r2SCAN meta-GGA run on (11-20)-oriented Rh3Zn2Sb surface (space group P-3m1), film thickness 8.7 Å finished: work function = 4.83 eV
TASK run on WMo3S3Se5 (space group Pm) finished: theoretical widest gap near the Fermi level = 0.985 eV, theoretical gap between filled and empty levels = 0.985 eV
MACE-MPA-0 (machine-learned potential) run on CdHgOSe (space group Pca21) (remark: without LO-TO splitting) finished: highest zone-center phonon frequency = 408 cm-1
vdW-DF-C09 run on Hf2TiZrO8 (space group I-4), neutral Zr antisite on the Hf site (8-fold site), 48-atom host supercell, chemical potentials taken from the elemental phases (remark: doubtful: it includes the strain energy of another functional's geometry) finished: formation energy = 0.14 eV
GGA-PBEsol run on RbScCr2O8 (space group C2/m), neutral interstitial H, 48-atom host supercell, chemical potentials taken from the elemental phases finished: formation energy = -0.16 eV
rVV10 run on SnGeO3 (space group P21/c) finished: mean electron effective mass = 0.59 m_e
MACE-MPA-0 (machine-learned potential) run on V2Mn4GeSi (space group P4/mmm), neutral vanadium vacancy (site 1 of 2), 32-atom host supercell, chemical potentials taken from the elemental phases finished: formation energy = 2.66 eV
HSE06 hybrid DFT run on B4PAs2Sb (space group Cm) finished: theoretical widest gap near the Fermi level = 1.395 eV, theoretical gap between filled and empty levels = 1.395 eV
MS0 run on MgPt6Sn (space group P4/mmm), neutral Mg vacancy, 32-atom host supercell, chemical potentials taken from the elemental phases (remark: doubtful: it includes the strain energy of another functional's geometry) finished: formation energy = 4.00 eV
HISS run on (110)-oriented SrV3O8 surface (space group C2/m), film thickness 14.0 Å (remark: doubtful: it includes the strain energy of another functional's geometry) finished: surface energy = 1.06 J/m2
r2SCAN meta-GGA run on Rh2Ir3Pt3 (space group C222) finished: density = 19.64 g/cm³, mean distance to the nearest neighbour = 2.713 Å, lattice constant a = 5.462 Å, lattice constant b = 7.741 Å, lattice constant c = 5.469 Å, mean distance from Pt to its 12 nearest neighbours = 2.736 Å
OFR2 run on Hf2Zn2Ga (space group P4/mbm) (remark: doubtful: it includes the strain energy of another functional's geometry) finished: formation energy = -0.31 eV/atom
r2SCAN meta-GGA run on YSc3Pt4Ag4 (space group Cm) finished: volume = 18.6 Å³/atom
HSE06 hybrid DFT run on MgCd5STe5 (space group P3m1) finished: theoretical widest gap near the Fermi level = 1.578 eV, theoretical gap between filled and empty levels = 1.578 eV
PET-OMat-S (machine-learned potential) run on (10-10)-oriented La2Rh3Zn surface (space group P63/mmc), film thickness 9.6 Å finished: surface energy = 1.06 J/m2
HSEsol run on (010)-oriented Ti3Ru3Ni2Al2 surface (space group Amm2), film thickness 6.2 Å (remark: doubtful: it includes the strain energy of another functional's geometry) finished: surface energy = 2.62 J/m2